Simulation summary

Ag2AuGe [C2/c] / r2SCAN meta-GGA / width of hyperbolic range: 0.00 eV / mean interband ε2 from 800 to 2500 nm: 42